We ran TASK on N_O near the a-Al2O3/a-InGaZnO4 interface (6.6 Å into the a-InGaZnO4 from interface 2) (remark: one site in one model; a metastable level in HSE06; includes a wider rearrangement of the stack; an unsure charge correction; its depth differs with its charge; the same calculation in HSE06 missed its lab check) and found that its +3/+2 CTL referenced to the VBM of amorphous InGaZnO4 is 1.42 eV and its +2/+1 CTL referenced to the VBM of amorphous InGaZnO4 is 1.38 eV. When interstitial C near the interface of amorphous SiO2 on amorphous InGaZnO4 (1.4 Å into the amorphous InGaZnO4 from interface 2, bonded to 1 Ga + 2 O at charge +2, bonded to 2 O + 1 Zn at charge 0) is calculated with TASK (remark: one site in one model; includes a wider rearrangement of the stack; the defect moves or rebonds away from this site; not converged with the cell's size; the same calculation in HSE06 missed its lab check), the +2/0 CTL referenced to the VBM of amorphous InGaZnO4 is 1.41 eV.